## O6TaTiV [I41md]
r²SCAN+U results
volume magnetization μ0M: 0.00 T
energy of the lowest non-ferromagnetic order relative to the ferromagnetic state: -1 meV per magnetic atom

## double perovskite Ba2CoO6Re
DFT-r2SCAN results
volume magnetization μ0M: 0.00 T

## Be5Cu2Ni5Zn2 [P4mm]
DFT-r2SCAN results
remark: the magnetic order is undecided
volume magnetization μ0M: 0.01 T

## OV [Pmmn]
r²SCAN+U results
volume magnetization μ0M: 0.00 T
energy of the lowest non-ferromagnetic order relative to the ferromagnetic state: -329 meV per magnetic atom